When Tc on Ga's site in CuAu-I ordered InGaAs2 (P-4m2) (In and Ga in alternate (001) planes (the real alloy is mostly random), charge 0, atom: As with 1 Tc at 2.40 Å, 1 Ga at 2.50 Å and 2 In at 2.65 Å, 2.4 Å from the defect) is calculated with r2SCAN, the net Bader charge on As in the ground state is -0.59 e and the change in As Bader charge relative to the perfect crystal is 0.10 e.